We ran rev-vdW-DF2 on Al(CH$_3$)I on the mixed aluminum/scandium-terminated Al$_3$Sc (111) surface and found that its shortest bond from adsorbate Al to surface Al is 2.67 Å, its shortest bond from adsorbate Al to surface Sc is 3.02 Å, its shortest bond from adsorbate I to surface Sc is 2.97 Å, its Al-C bond length within the adsorbate is 1.97 Å, its C-H bond length within the adsorbate is 1.10 Å and its Al-I bond length within the adsorbate is 2.71 Å.